| Formula | System | Method | Remark | log10 k_fwd (k_fwd in s⁻¹, adsorbed reactant) at 250 °C |
|---|---|---|---|---|
| bare Cu(111) surface | reaction Ru(tmm)(CO)3 → Ru(tmm)(CO)2* + CO* (Ru(tmm)(CO)3 = tricarbonyl(trimethylenemethane)ruthenium) at a full inhibitor layer of hexanethiol (bound by HexSH → C6H13S* + ½ H2; 6.1 per nm²), at a gas pressure of 10 Pa, in a 1.48 nm² simulation cell | transition-state theory on optB88-vdW//r2SCAN+rVV10 | not checked against measurements; a surface atom is drawn up, over an unknown barrier; from a constrained structure, not a true saddle; with estimated vibrations | -69.4 |
| amorphous HfO2 with 6.7 × 10¹⁴ F atoms/cm² | reaction [C6H7N]* + HfCl4 → [C6H7N]·HfCl4 at a full inhibitor layer of aniline (bound by aniline → aniline*; 3.3 per nm²), less one molecule per cell,, at a gas pressure of 10 Pa, in a 1.19 nm² simulation cell | transition-state theory on rev-vdW-DF2//r2SCAN+rVV10 | not checked against measurements; one patch of a glass that a learned potential made; the slab has a lower form; with estimated vibrations | 3.7 |
| bare Pt(111) | reaction Ru(tmm)(CO)3 → Ru(tmm)(CO)3* (between the inhibitors; Ru(tmm)(CO)3 = tricarbonyl(trimethylenemethane)ruthenium) at a full inhibitor layer of pyridine (bound by pyridine → C5H4N* + ½ H2; 4.2 per nm²), less one molecule per cell,, 1.67 nm² cell, gas at 10 Pa | transition-state theory on optB88-vdW//r2SCAN+rVV10 | not checked against measurements; from a constrained structure, not a true saddle; the inhibitors move aside, over an unknown barrier; the top may be a constrained point on the way into the layer; with estimated vibrations | 0.8 |
| bare TiN(100) | reaction Hf(MeCp)2Me2 → Hf(MeCp)2Me* + Me* (Hf(MeCp)2Me2 = dimethylbis(methylcyclopentadienyl)hafnium), 1.78 nm² cell, gas at 10 Pa | transition-state theory on rev-vdW-DF2//r2SCAN+rVV10 | this method missed its lab check on sticking probabilities; from a constrained structure, not a true saddle; its electronic state is in doubt; with estimated vibrations | 0.4 |
| a-Al2O3 with a surface OH coverage of 7.2 per nm² | reaction [C6H6N]* + ZnEt2 → Et* + [C6H6N]ZnEt (ZnEt2 = diethylzinc) at a full inhibitor layer of aniline (bound by aniline + OH* → C6H6N* + H2O; 4.5 per nm²), at a gas pressure of 10 Pa, in a 1.11 nm² simulation cell | transition-state theory on optB88-vdW//r2SCAN+rVV10 | not checked against measurements; a higher saddle may lie on the way; one patch of a glass that a learned potential made; the slab has a lower form; with estimated vibrations | -14.2 |
| amorphous Si3N4 film surface with NH2 and NH site densities of 4.3 and 4.3 nm⁻², respectively | reaction [C2H3O2]* + MoCp2H2 → H* + [C2H3O2]MoH(C5H5)2 (MoCp2H2 = bis(cyclopentadienyl)dihydridomolybdenum) at a full inhibitor layer of acetic acid (bound by AcOH + NH2* → C2H3O2* + NH3; 4.3 per nm²), at a gas pressure of 10 Pa, in a 1.16 nm² simulation cell | transition-state theory on optB88-vdW//r2SCAN+rVV10 | not checked against measurements; its edge-sharing tetrahedra may be unusually reactive; one patch of a glass that a learned potential made; the slab has a lower form; with estimated vibrations | -18.6 |
| bare W(110) surface | reaction HfCp(NMe2)3 → Hf(C5H5)(NMe2)2* + NMe2* (HfCp(NMe2)3 = (cyclopentadienyl)tris(dimethylamido)hafnium) at a full inhibitor layer of butanethiol (bound by BuSH → C4H9S* + ½ H2; 6.1 per nm²), less one molecule per cell,, at a gas pressure of 10 Pa, in a 1.48 nm² simulation cell | transition-state theory on optB88-vdW//r2SCAN+rVV10 | not checked against measurements; from a constrained structure, not a true saddle; the reference layer relaxed to a lower form; with estimated vibrations | -48.8 |
| bare Ru(0001) surface | reaction [C9H22NO3Si]* + Ru(tmm)(CO)3 → [C9H22NO3Si]Ru(tmm)(CO)2* + CO (Ru(tmm)(CO)3 = tricarbonyl(trimethylenemethane)ruthenium) at a full inhibitor layer of (3-aminopropyl)triethoxysilane (bound by APTES → SiC9H22NO3* + ½ H2; 1.3 per nm²), at a gas pressure of 10 Pa, in a 1.57 nm² simulation cell | transition-state theory on optB88-vdW//r2SCAN+rVV10 | not checked against measurements; from a constrained structure, not a true saddle; with estimated vibrations | -9.5 |
| model SiOCH: methylated a-SiO2, 2.8 Si-CH3 nm⁻², 1.4 OH nm⁻² | reaction O-[C3H9Si]* + Si(NCO)4 → O-Si(NCO)3* + [C3H9Si]NCO at a full inhibitor layer of (dimethylamino)trimethylsilane (bound by SiMe3(NMe2) + H* → SiC3H9* + C2H7N; 0.7 per nm²), at a gas pressure of 10 Pa, in a 1.45 nm² simulation cell | transition-state theory on rev-vdW-DF2//r2SCAN+rVV10 | not checked against measurements; one patch of a glass that a learned potential made; the slab may have a lower form; with estimated vibrations | -11.1 |
| Si(100)-2×1:Cl, with a single Cl on every dimer atom | reaction Hf(MeCp)2Me(OMe) → HfC13H17O(Cl)* + CH3* (in which the surface's Si-Cl bond parts, with what it took from the surface in brackets; Hf(MeCp)2Me(OMe) = methoxo(methyl)bis(methylcyclopentadienyl)hafnium), at a gas pressure of 10 Pa, in a 1.18 nm² simulation cell | transition-state theory on rev-vdW-DF2//r2SCAN+rVV10 | this method missed its lab check on sticking probabilities; with estimated vibrations | -4.4 |
| AlN(0001), with NH2 on three in four of the top Al atoms and NH3 on the rest, carrying the product of Ru(chd)(CO)3 → Ru(chd)(CO)2* + CO | reaction Ru(chd)(CO)2* + H2 → RuH(CO)2(chd·H)*, 1.00 nm² cell, gas at 10 Pa | transition-state theory on rev-vdW-DF2//r2SCAN+rVV10 | not checked against measurements; the polar slab has an unscreened field; the surface rearranged as it relaxed | 8.9 |
| bare Rh(111) surface | reaction Ru(EtCp)2 → Ru(EtCp)* + EtCp* (Ru(EtCp)2 = bis(ethylcyclopentadienyl)ruthenium) at a full inhibitor layer of butanethiol (bound by BuSH → C4H9S* + ½ H2; 7.0 per nm²), less one molecule per cell,, at a gas pressure of 10 Pa, in a 0.99 nm² simulation cell | transition-state theory on rev-vdW-DF2//r2SCAN+rVV10 | not checked against measurements; a surface atom is drawn up, over an unknown barrier; from a constrained structure, not a true saddle; its electronic state is in doubt; r2SCAN+rVV10's magnetism here may be an artefact; the reference layer relaxed to a lower form; with estimated vibrations | -40.7 |